DFT results

Calculations on one S atom on free-standing monolayer h-BN with a tetravacancy centred on a missing N (the N and its three neighbours) whose 6 edge atoms are O with RPBE-D3(0) on r²SCAN+rVV10 geometries (remark: barely checked against measurements) yield a BE at the most stable site (vs. gas-phase atom, positive if bound) of 0.20 eV and an energy of the most stable site referenced to the pristine-sheet adatom of 0.53 eV.
Calculations on the dissociation of adsorbed Si3H8 into adsorbed SiH3SiHSiH3 and H on PF3-precovered Co/Si-terminated CoSi(100) (4.3 PF3/nm²) (supercell area of 1.17 nm²) with harmonic transition-state theory on rev-vdW-DF2 (remark: this method missed its lab check on clean surfaces' barriers; further bonds break past the saddle) yield a log10 of the forward rate constant in s⁻¹ at 200 °C of -1.5, a log10 of the forward rate constant in s⁻¹ at 300 °C of 0.8, a log10 of the forward rate constant in s⁻¹ at 400 °C of 2.5 and a log₁₀ of the reaction probability per gas-surface collision at 300 °C, without blocking by the layer of -7.0.
Calculations on a surface Ga atom (bonded to 3 N, and to Cl of the adsorbate; 0.1 Å below the adsorbate-free surface's top heavy atom; Ga-N 1.88 to 1.97 Å, Ga-adsorbate Cl 2.52 Å) beside intact adsorbed Si2Cl6 on bare (10-10) face of GaN (surface coverage 1.01 nm⁻²) with r²SCAN ΔSCF on r²SCAN+rVV10 geometries (remark: its lab check passed, but had no case like this; partly dissociated, with a bond stretched by over 18%; at best metastable, as a reacted form is lower) yield a Ga 2p3/2 binding energy shift relative to the substrate peak of 1.42 eV, an initial-state term of ΔE_B(Ga 2p3/2) relative to the substrate line of 1.39 eV and a Ga 2p3/2 final-state shift vs. the substrate line of 0.03 eV.
Calculations on Ge on Al's site next to Hf on Al's site in wurtzite AlN in P63mc (charge +1, spin 1/2, about C1 symmetry, nucleus: Ge with 4 N at 1.91 to 1.94 Å, part of the defect and with the most spin) with r²SCAN on HSE06 geometries (remark: this charge is never the stable one; the isotropic part lacks core polarization) yield an isotropic ⁷³Ge hyperfine constant of -133 MHz and a ⁷³Ge axial hyperfine parameter b (defined by A∥ = a + 2b) of -9.13 MHz.
Calculations on the B(Si)-Hf(Si) complex in beta-Si3N4 in P63/m, #176 (charge 0, spin 1/2, about Cs symmetry, nucleus: B with 4 N at 1.56 to 1.69 Å, part of the defect, 1.59 Å from the atom with the most spin) with r²SCAN on HSE06 geometries yield a ¹¹B quadrupolar coupling constant C_Q of -0.81 MHz and a ∫(ρ↑ − ρ↓) dV over the atom's Voronoi cell of -0.013 electrons.
With HSE06 on r²SCAN geometries, we obtain for an O atom (bonded to 1 Ga and 3 Zn at 1.86 to 2.06 Å) in amorphous GaZnO_x (Ga/Zn = 1/2) (defect-free, melt-quenched sample 3) (remark: such values missed their lab check; a learned potential made the glass) a nuclear quadrupole coupling constant C_Q of ¹⁷O of -2.84 MHz.
With RPBE ΔSCF on r²SCAN+rVV10 geometries, we obtain for a surface Ta atom (bonded to 10 Ta, and to O of the adsorbate; 0.2 Å above the adsorbate-free surface's top heavy atom; one of 2 alike) beside intact adsorbed acetylacetone (enol) on clean (110) surface of tantalum (surface coverage 0.81 nm⁻²) (remark: its lab check passed, but had no case like this) a Ta 4f7/2 binding energy (referenced to the Fermi level, calibrated to one measured line) of 22.24 eV and a Ta 4f7/2 binding energy shift relative to the substrate peak of 0.67 eV.
Calculations on F on O's site next to Sc on Zr's site in monoclinic ZrO2 in P21/c (in its lowest form at each charge) with r²SCAN (remark: not checked against measurements) yield a relaxation volume in charge state 0 of -0.3 Å^3, a rate of change of formation energy with (001) in-plane biaxial tensile strain at charge 0 of 18 meV/% and a dE_f/dε (uniaxial stress ∥ [100], tensile ε > 0, q = 0) of -7 meV/%.
Calculations on an O atom (neighbours Ga at 1.89 Å (which has 4 O), Ga at 1.93 Å (5 O), In at 2.23 Å (6 O), In at 2.51 Å (5 O); 3.37 Å from the defect) at an O vacancy holding one H (charge +1; as H on metal; the missing O was bonded to 1 In, 1 Ga and 2 Zn; nearest metals Zn at 1.9 Å, Zn at 2.0 Å, Ga at 2.1 Å, In at 2.4 Å and In at 3.3 Å) in amorphous In-Ga-Zn oxide (In:Ga:Zn = 2:3:1) with r²SCAN ΔSCF (remark: not checked against measurements; a learned potential made the glass; without the cell's charged background, about 0.2 eV higher per unit of positive charge) yield an O 1s chemical shift in binding energy, referenced to the average of all O sites in the defect-free film of 0.43 eV.
With rev-vdW-DF2//r²SCAN+rVV10, we obtain for the reaction O-InMe(dmp)* + H2O → O-In(OH)(dmp)* + CH4 (co-reactant's ligand exchange; following O-H* + InMe2(dmp) → O-InMe(dmp)* + CH4; the grafted In is bonded to one O and one OH of the surface; dmp = 3-dimethylaminopropyl) on hydroxylated wz-ZnO(0001) with 5.6 bridging OH per nm² (1.08 nm² supercell) (remark: r2SCAN+rVV10 missed its lab check on barriers; a higher saddle may lie on the way; other bonds change too; the polar slab has an unscreened field; the reference surface relaxed to a lower form) an E_a from the adsorbed state of 1.40 eV, an E_TS relative to separated reactants of 0.44 eV, a reverse barrier from the adsorbed products of 1.01 eV and a ΔE‡_overall, largest rise from any state to a subsequent one, desorption step included of 1.40 eV.
Calculations on vanadium diffusion by exchange with a vacancy in C1 Ta2 in P-3m1, #164 (Ta sublattice, paired with V_Ta, rich limits at the elemental references or the onset of spontaneous vacancy formation, other compounds not considered) with RPBE on r²SCAN geometries (remark: the same calculation in r2SCAN missed its lab check; diffusion in real samples may be far faster) yield an activation energy for diffusion including vacancy formation in the tantalum-rich limit of 8.23 eV and an activation energy for diffusion including vacancy formation in the carbon-rich limit of 7.24 eV.
With RPBE, we obtain for a 5-atom zinc nucleus on the clean TaC(100) surface (before reaction with the surface) (remark: the same calculation in r2SCAN+rVV10 missed its lab check; a larger cell may hold a lower, longer shape) an energy of the non-flat (heaped or upright) geometry referenced to the flat-lying geometry of -0.06 eV.
Calculations on orthorhombic Pbcn (No. 60) HfO2 with La on 6.25% of the cation sublattice, compensating vacancies on 1.56% of the O sublattice and uncompensated vacancies on another 3.12% of the O sublattice (stress-free, Hf30La2O61 SQS supercell, one configuration) with r²SCAN+rVV10 (remark: not checked against measurements; an electronic state is unsure) yield an energy relative to the polar orthorhombic Pca2_1 phase of 80.3 meV per formula unit.
Calculations on a Cl atom (bonded to Si of the surface) of reacted ZrCl4 (split into Cl3FZr (with F from the slab, on F) and Cl (on Si)) on fully F-covered Si(111) (one terminal F per top Si) (surface coverage 0.87 nm⁻²) with HSE06 ΔSCF on r²SCAN+rVV10 geometries (remark: not checked against measurements; an idealized termination; other products may be lower) yield a ΔBE(Cl 2p3/2) vs. Cl bonded to Zr in ZrCl4(g) of -0.59 eV.
With HSE06, we obtain for the C(Ge)-P(Ge) complex in diamond-cubic Ge in Fd-3m, #227 (C_3v configuration in the -1 charge state, lattice constants fixed at measured values) an average C–Ge bond length (3 bonds of the defect C, 64-site supercell, single k-point) of 1.946 Å and an average P–Ge bond length (3 bonds of the defect P, 64-site supercell, single k-point) of 2.366 Å.
With LAK on r²SCAN geometries, we obtain for an O atom (bonded to 1 In and 3 Zn; 3.35 Å from the defect) at an O vacancy (charge 0; the missing O was bonded to 2 In and 2 Zn; nearest metals In at 1.8 Å, Zn at 1.8 Å, Zn at 2.5 Å, In at 2.7 Å and Zn at 3.1 Å) in amorphous InZnO_x (In/Zn = 1/2) (remark: such values missed their lab check; a learned potential made the glass; the sign means little, as η is near 1) a nuclear quadrupole coupling constant C_Q of ¹⁷O of 1.91 MHz.
Calculations on a C atom (in C6H18N3Ti; bonded to 3 H and N; one of 6 alike) of the adsorbed product of the step Ti(NMe2)4 → Ti(NMe2)3* + NMe2* on Ru(0001), with a quarter layer of O in hcp hollows (2×2) (coverage 0.99 per nm²) with r²SCAN ΔSCF on r²SCAN+rVV10 geometries (remark: not checked against measurements; the product may have lower forms; the hole is probably overscreened in this small cell; a charge-transfer final state, so the main line may lie higher) yield a core-level C 1s binding-energy shift (relative to C bonded to 3 H and N in gaseous Ti(NMe2)4, a mean over 8 such atoms, after adding the adsorbate-free surface's work function) of 0.40 eV and a final-state (screening) part of the C 1s shift (relative to C bonded to 3 H and N in gaseous Ti(NMe2)4, a mean over 8 such atoms, after adding the adsorbate-free surface's work function) of -1.25 eV.
Calculations on Ni(dmap) adsorbed on Ni/Si-terminated NiSi(111) precovered with 13.0 Si per nm² (1.54 nm² cell, dmap: 1-dimethylamino-2-propoxide) with rev-vdW-DF2 (remark: the surface itself rearranges; the search may have missed a lower arrangement of the layer) yield a net charge of the adsorbed species by Bader analysis of -1.05 e, a change in work function due to adsorption of -0.77 eV and a highest harmonic vibrational frequency of the adsorbate of 3043 cm^-1.
With RPBE on rescaled r²SCAN geometries, we obtain for an unsupported 1.66-nm-thick nanosheet with (101) faces, made of Ir1 Si1 in Pnma, #62 (atomic layers: 24, termination: Ir on Si (both surfaces), as-cut outer layer spacing: 0.21 Å) (remark: this method missed its lab check on elements' work functions) a Φ of 4.51 eV.
With PBEsol on r²SCAN geometries, we obtain for Mn solute in N1 Nb1 in P-6m2, #187 (element-rich limits at μ_i = μ_i(pure element) or where a vacancy formation energy reaches zero, other compounds neglected) (remark: the same calculation in r2SCAN missed its lab check) a Q (V_Nb mechanism, equilibrium, Nb-rich, from the most stable site) of 6.29 eV and an equilibrium activation energy for diffusion by the Nb vacancy mechanism, relative to its most stable site (N-rich limit) of 3.63 eV.
Calculations on the band of the rock of CH3 bonded to Si (4 modes per cell) at the reacting site after the step O-H* + SiMe2(NMe2)2 → O-SiMe2(NMe2)* + HNMe2 on (0001)-oriented α-Al2O3 with a hydroxylated surface (15.3 bridging OH sites/nm²) (1.4 nm² surface cell) with PBEsol (remark: such values missed their lab check in r2SCAN+rVV10; the product may have lower forms) yield an intensity-weighted mean harmonic frequency of 769 cm^-1.
With PW6B95-D3(BJ)//ωB97X-D3(BJ), we obtain for the ligand-exchange pathway from WH2(O)F2 + SiH4 to WH3(O)F + SiH3F in the gas phase (remark: not checked against measurements) a molar reaction enthalpy Δ_rH at T = 298 K of -30.6 kJ mol⁻¹.
Calculations on a surface O atom (bonded to H and 2 La, and to Hf of the adsorbate; 0.1 Å above the adsorbate-free surface's top heavy atom) beside intact adsorbed HfCl4 on hydroxylated hexagonal La2O3(0001) with a surface OH concentration of 10.0 × 10¹⁴ cm⁻² (surface coverage 0.83 nm⁻²) with HSE06 ΔSCF on r²SCAN+rVV10 geometries (remark: its lab check passed, but had no case like this; one of several forms of this termination; the surface is metastable, as it has a lower form; a bond of the surface opens; a little less sure, as it converged slowly) yield an O 1s binding energy (referenced to the vacuum level of the adsorbate-free surface, calibrated to one measured line) of 535.05 eV.
With r²SCAN with HSE06 band edges, we obtain for the point defect Re(Mg) in Mg1 Se8 Zn7 in F-43m, #216 (atomically ordered alloy, each species in equilibrium with its pure elemental phase) (remark: not checked against measurements) a formation energy with the Fermi level at midgap of 5.34 eV and a preferred defect charge q with the electron chemical potential at mid-gap of 1 e.
With RPBE//rev-vdW-DF2, we obtain for NO on EtCp-precovered Mo(110) (2.3 EtCp/nm²) (supercell area of 1.75 nm²) (remark: the same calculation in rev-vdW-DF2 missed its lab check on clean surfaces) an adsorbate binding energy (negative = attractive) of -2.74 eV.
With r²SCAN, we obtain for V_O + F near the interface of a-HfO2 on a-SiO2 (within non-crystalline HfO2, 2.7 Å from interface no. 1) (remark: one site in one model; a metastable level in HSE06; the glass itself may hold the carrier; includes a wider rearrangement of the stack; the same calculation in HSE06 missed its lab check) a thermodynamic charge-state transition energy (0/-1) measured from the valence band top of amorphous HfO2 of 3.93 eV.
Calculations on an O atom (bonded to 1 In, 1 Ga and 1 Zn; 2.60 Å from the defect) at an O vacancy holding two H (charge 0; as two H on metals; the missing O was bonded to 2 In and 2 Zn; nearest metals In at 2.0 Å, Zn at 2.0 Å, Zn at 2.2 Å, In at 2.7 Å and Ga at 3.3 Å) in melt-quenched amorphous InGaZnO4 (quench rate 3 K/ps) with LAK on r²SCAN geometries (remark: such values missed their lab check; a learned potential made the glass) yield a nuclear quadrupole coupling constant C_Q of ¹⁷O of 4.38 MHz.
Calculations on the point defect Ca(Sc) in Al7 N8 Sc1 in Cm, #8 (ordered alloy) with r²SCAN yield a QTAIM charge of the Ca atom with the defect in the -1 charge state of 1.40 e.
With HISS, we obtain for Mo on In's site next to a vacancy of In in bixbyite In2O3 in Ia-3 (on the In site with 6 O neighbours at a mean 2.19 Å and the In site with 6 O neighbours at a mean 2.19 Å, net spin 0 μB at charge +2 and 1 μB at charge +1, in a metastable form at charge +1) (remark: one charge is never the lowest (negative U); such values missed their lab check) an energy released on relaxing charge state +2 from the equilibrium geometry of charge state +1 to its own of 1.16 eV, a S (q = +2, from the q = +1 geometry) of 31, an effective phonon energy ħΩ in charge state +2, along the +2/+1 configuration coordinate of 33 meV, an energy released on relaxing charge state +1 from the equilibrium geometry of charge state +2 to its own of 1.31 eV, a S (q = +1, from the q = +2 geometry) of 37 and an effective phonon energy ħΩ in charge state +1, along the +2/+1 configuration coordinate of 33 meV.
Calculations on the band of the O-H stretch of weakly hydrogen-bonded OH bonded to Si (one mode per cell) at the reacting site after the step O-SiMe3* + Sn(NMe2)4 → O-Sn(NMe2)3* + SiMe3(NMe2) (earlier: SiMe3(NMe2) binds at O-H and loses NMe2 as HNMe2) on hydroxylated α-cristobalite SiO2(101) (single silanols, 4.9 OH/nm²) (1.6 nm² surface cell) with r²SCAN+rVV10 (remark: the product may have lower forms) yield a mean internuclear distance r of the bonds taking part in the stretch of 0.968 Å, a longitudinal interatomic force constant (Cartesian IFC) of the bond of 47.2 eV/Å² and a d_HB(H···O) of 2.30 Å.
Calculations on an isolated slab with 6 metal-atom layers built from bulk P21/c ZrO2 in the (-111) orientation (unterminated, 1 Ta on Zr sites and 1 N on O sites per 44 Å² cell, dopants in the surface cation layer) with LDA on r²SCAN+rVV10 geometries (remark: the same calculation in r2SCAN+rVV10 missed its lab check) yield a Ta segregation energy relative to the central layer of the film, negative for favorable segregation of -0.390 eV per Ta.
With r²SCAN+rVV10, we obtain for a C atom (bonded to H, O and C, and to 2 W of the surface) of intact adsorbed butanal on clean (110) surface of tungsten (surface coverage 0.88 nm⁻²) a C–H bond length of 1.15 Å, a C–O bond length of 1.44 Å, a length of the C–C bond of 1.51 Å, a distance from C to the nearest surface W atom of 2.24 Å, a maximum bond length r_max(C–W_surf) of 2.36 Å and a Δz above the uppermost heavy atom of the adsorbate-free surface of 1.7 Å.